DFT results

Na3As-type Na3Sb | DFT (PBEsol) | a 5.319 Å | length of lattice vector c 9.460 Å | mass density 2.733 g/cm³ | average distance from each atom to its closest neighbor 3.108 Å | average distance from Na to its 9 nearest neighbors 3.366 Å; vs observed: a = 5.366 Å (Na3As type), density = 2.67 g/cm³ (hexagonal, calculated density)
tetragonal PbTiO3, at a pressure of 8 GPa | DFT (PBEsol) | a 3.859 Å | mass density 8.601 g/cm³ | average distance from each atom to its closest neighbor 2.018 Å | shortest Pb nearest-neighbour distance 2.566 Å | longest Pb–X distance (X = first-shell neighbor) 2.737 Å; vs observed: PbTiO3 (P4mm) at ambient pressure: density = 7.9 g/cm³ (single crystal); PbTiO3 (tetragonal, P4mm) at ambient pressure: a = 3.904, c = 4.151 Å